First-principles data

With r²SCAN, we obtain for Y<sub>3</sub>GaSi<sub>3</sub> (space group Imm2) a DOS near E<sub>F</sub> (about ±0.4 eV) of 0.423 states/eV per atom.
Calculations on an As<sub>Sn</sub> center in Ca<sub>2</sub>Pt<sub>2</sub>Sn (space group C2/m) (1 in every 6 substituted) with HSE yield a DOS near E<sub>F</sub> (about ±0.4 eV) of 0.334 states/eV per atom.
With HSEsol, we obtain for a V<sub>W</sub><sup>0</sup> center (next to 2 Mo and 6 W) in W<sub>8</sub>Mo (space group I4/mmm) (27 atoms/cell) a DOS near E<sub>F</sub> (about ±0.4 eV) of 0.427 states/eV per atom.
With AM05, we obtain for a N<sub>i</sub><sup>0</sup> center in hP16-WB<sub>3</sub> (space group P6<sub>3</sub>/mmc) (48 atoms/cell) a DOS near E<sub>F</sub> (about ±0.4 eV) of 0.159 states/eV per atom.
Calculations on a Vac<sub>Co</sub><sup>0</sup> center in MgVRuCo (space group F-43m) (32 atoms/cell) with r²SCAN+rVV10 (remark: doubtful: the average over energy may be far from the value at the Fermi level itself, and can even change the other way) yield a DOS near E<sub>F</sub> (about ±0.4 eV) of 0.438 states/eV per atom.
Calculations on a Re<sub>Ge</sub> center in A15 Mo<sub>3</sub>Ge (space group Pm-3n) (1 in every 8 substituted) with r²SCAN yield a DOS near E<sub>F</sub> (about ±0.4 eV) of 0.586 states/eV per atom.
Calculations on Ta5Nb2C7 (space group R-3m) with LDA (VWN) yield a DOS near E<sub>F</sub> (about ±0.4 eV) of 0.329 states/eV per atom.
With GGA-PBEsol, we obtain for a neutral Cu vacancy (14-fold site) in CaCu6As2 (space group P4/mmm) (36-atom cell) a DOS near E<sub>F</sub> (about ±0.4 eV) of 0.346 states/eV per atom.
With N12, we obtain for Sc<sub>2</sub>Ge<sub>3</sub>Te<sub>6</sub> (space group Cm) a DOS near E<sub>F</sub> (about ±0.4 eV) of 0.239 states/eV per atom.
With HSE, we obtain for a V<sub>Zr</sub><sup>0</sup> center (site 3 of 3) in Zr<sub>5</sub>C<sub>4</sub>N (space group Immm) (30 atoms/cell) a DOS near E<sub>F</sub> (about ±0.4 eV) of 0.172 states/eV per atom.
With r²SCAN, we obtain for an O<sub>N</sub> center (site 4 of 7) in HfZr<sub>2</sub>Ti<sub>4</sub>N<sub>7</sub> (space group R3m) (4.76% O substitution) a DOS near E<sub>F</sub> (about ±0.4 eV) of 0.372 states/eV per atom.
Calculations on a Ta<sub>i</sub><sup>0</sup> center in Hf<sub>2</sub>Ta<sub>2</sub>SSe<sub>7</sub> (space group P3m1) (36 atoms/cell) with rVV10 yield a DOS near E<sub>F</sub> (about ±0.4 eV) of 0.509 states/eV per atom.
With AM05, we obtain for NbCo5 (space group F-43m) a DOS near E<sub>F</sub> (about ±0.4 eV) of 1.454 states/eV per atom, a spin polarisation in the vicinity of the Fermi level of -61.60 % and a largest single-site spin moment (m<sub>max</sub>) of 1.581 Bohr magnetons.
With r²SCAN, we obtain for Mn<sub>2</sub>Co<sub>3</sub>Pt<sub>4</sub>Ni<sub>3</sub> (space group P2/m) a DOS near E<sub>F</sub> (about ±0.4 eV) of 0.850 states/eV per atom, a spin polarisation in the vicinity of the Fermi level of -49.79 % and a largest single-site spin moment (m<sub>max</sub>) of 3.697 Bohr magnetons.
Calculations on YAlGe (space group I4/mmm) with HSE yield a DOS near E<sub>F</sub> (about ±0.4 eV) of 0.354 states/eV per atom.
Calculations on a V<sub>Pt</sub><sup>0</sup> center (5-fold site) in Zr<sub>2</sub>Pt<sub>3</sub>NiSi<sub>4</sub> (space group P-4m2) (40 atoms/cell) with SOGGA yield a DOS near E<sub>F</sub> (about ±0.4 eV) of 0.468 states/eV per atom.